DFT results

We ran r2SCAN+U on Al1 Cr2 In1 O6 (R3) and found that its P_sp is 92.1 μC cm⁻², its barrier height for polarisation switching, upper bound is 161 meV per atom, its upper bound on the ideal switching field is 43.0 MV/cm and its excess energy of the non-polar reference phase over the polar crystal is 161 meV per atom. We ran r²SCAN on Ag3 F6 Mg1 (P2₁/c) and found that its highest phonon frequency ω_max is 513 1/cm and its highest LO phonon frequency at Γ is 513 1/cm.